DFT results

- BiSb (space group Pm-3m): DFT-PBE (remark: doubtful: it includes the strain energy of another functional's geometry) ΔE_mix vs. Im-3m Sb and Im-3m Bi -3.284 meV per atom